DFT results

formula  space group  case  theory  lattice constant a [Å]  lattice constant c [Å]  mean distance from the doped site to its 2 nearest neighbours [Å]  change in volume per atom [%]
MgNi₂AuN  P4/mmm  Cd dopant on a Mg site, 1 of 6 replaced  r²SCAN  3.813  4.194  2.210  1.521